PBEsol on r²SCAN geometries predicts that an interstitial Co atom in tungsten in Pm-3n, #223 (remark: not checked against measurements) has a solution energy of Co relative to bulk Co of 4.55 eV.
r²SCAN+rVV10 on r²SCAN geometries gives one Ca atom dissolved in the fluorosilicate dielectric (SiOF) with 7% F (charge 0, mean over cells' lowest sites) (remark: not checked against measurements; the glass is a bond-switching model) a solution energy relative to bulk Ca of -0.68 eV and a solution energy relative to a free Ca atom of -2.91 eV.
r²SCAN+rVV10 predicts that one He atom in vitreous TiO2 (at one cell's lowest site, centred 2.35 Å from the nearest atom of the undisturbed glass, closest contact He to O 2.41 Å) (remark: not checked against measurements; a learned potential made the glass) has an incorporation energy relative to the isolated gas species (negative if bound) of 0.13 eV and a zero-point vibrational energy (ZPVE) correction to the solution energy of 0.05 eV.
RPBE on rescaled r²SCAN geometries gives N bound to a monovacancy in ruthenium in P63/mmc, #194 (N next to 3 Ru, including the vacancy's formation, N taken from NH3 with release of H2) (remark: not checked against measurements) an energy of solution ΔE_sol (ZPE not included) of 4.39 eV and a dissolution energy with r2SCAN zero-point correction of 3.98 eV.
DD-PBE0 on r²SCAN geometries gives an extra Rb atom in amorphous InGaZnO4 (charge +1, Fermi level at mid-gap, mean over cells' lowest sites) (remark: not checked against measurements; a learned potential made the glass) a solution energy relative to a free Rb atom of -2.83 eV.
PBEsol on r²SCAN geometries predicts that an extra Ir atom in amorphous Al2O3 (charge +1, Fermi level at mid-gap, mean over cells' lowest sites) (remark: not checked against measurements; a learned potential made the glass; the glass settled further in some cells) has a solution energy relative to bulk Ir of 4.02 eV and a solution energy relative to a free Ir atom of -4.35 eV.
PBEsol on r²SCAN geometries gives a Li atom occupying a Zr lattice site in zirconium nitride in Fm-3m, #225 (remark: not checked against measurements) a heat of solution of lithium (references: bulk Li and bulk Zr) of 1.60 eV.
RPBE on r²SCAN geometries gives an Ag atom occupying an Al lattice site in copper dialuminide in I4/mcm, #140 (rich limits set by the pure elements or spontaneous vacancies, ignoring other compounds) (remark: not checked against measurements) a solution energy of Ag under Cu-rich conditions, relative to bulk Ag of 0.37 eV and a solution energy of Ag under Al-rich conditions, relative to bulk Ag of 0.60 eV.
PBEsol on r²SCAN geometries predicts that an additional Na atom in organosilicate glass (SiCOH) with a 25% fraction of CH2 bridging groups (charge 0, mean over cells' lowest sites) (remark: not checked against measurements; the glass is a bond-switching model; charge or spin leaves the guest in some cells) has a solution energy relative to bulk Na of 0.81 eV and a solution energy relative to a free Na atom of -0.34 eV.
r²SCAN+rVV10 gives one H2 molecule in vitreous SiO2 (at one cell's lowest site, centred 3.03 Å from the nearest atom of the undisturbed glass, closest contact H to O 2.74 Å) (remark: not checked against measurements; a learned potential made the glass) an incorporation energy relative to the isolated gas species (negative if bound) of -0.12 eV and a zero-point vibrational energy (ZPVE) correction to the solution energy of 0.05 eV.
DD-PBE0 on r²SCAN geometries predicts that an extra Ir atom in fluorosilicate glass (SiOF) with 7% F (charge 0, mean over cells' lowest sites) (remark: not checked against measurements; the glass is a bond-switching model) has a solution energy relative to a free Ir atom of -0.97 eV.
r²SCAN+rVV10 on r²SCAN geometries predicts that an extra Ru atom in amorphous SiBCN with 8% H (charge +1, Fermi level at mid-gap, mean over cells' lowest sites) (remark: not checked against measurements; the glass is a bond-switching model; the guest binds to a flaw of the glass in some cells; charge or spin leaves the guest in some cells; the glass settled further in some cells) has a solution energy relative to bulk Ru of 1.44 eV and a solution energy relative to a free Ru atom of -5.23 eV.
PBE0-D3(BJ) on r²SCAN+rVV10 geometries gives one HCl molecule in amorphous SiC:H dielectric whose H atomic fraction is 42% (represented by Si40C44H60) (at one cell's lowest site, centred 2.93 Å from the nearest atom of the undisturbed glass, closest contact H to H 1.77 Å) (remark: not checked against measurements; the glass is a bond-switching model; for the intact gas, which may also react with the glass) an incorporation energy relative to the isolated gas species (negative if bound) of -0.53 eV.
PBEsol on r²SCAN geometries gives an interstitial Cu atom in hafnium in P63/mmc, #194 (remark: not checked against measurements) a solution energy of Cu relative to bulk Cu of 2.17 eV.
PBEsol on rescaled r²SCAN geometries gives one B atom captured by the C monovacancy in titanium carbide in Fm-3m, #225 (B next to 6 Ti, including the vacancy's formation, B taken from B2H6 with release of H2, removed C referred to the pure element) (remark: not checked against measurements) an energy of solution ΔE_sol (ZPE not included) of 1.20 eV and a dissolution energy with r2SCAN zero-point correction of 0.88 eV.
optB86b-vdW on r²SCAN geometries gives Mn on Si's site in TiSi2 in Fddd (remark: not checked against measurements) a heat of solution of manganese (references: bulk Mn and bulk Si) of 1.54 eV.